Simulation summary

crystal  symmetry  case  method  result
rhombohedral ordered In<sub>0.5</sub>Ga<sub>0.5</sub>As<sub>0.75</sub>Sb<sub>0.25</sub>  R3m  -  PET-OMAD-S (machine-learned potential)  wavenumber of the lowest-lying optical phonon at the Brillouin zone centre (negative if imaginary) 34.53 cm^-1
orthorhombic InGa<sub>6</sub>P<sub>7</sub>  Imm2  +2.4% biaxial strain in the (001) plane  r2SCAN  wavenumber of the lowest-lying optical phonon at the Brillouin zone centre (negative if imaginary) 63.33 cm^-1; average high-frequency dielectric constant 9.690; directionally averaged long-wavelength refractive index 3.113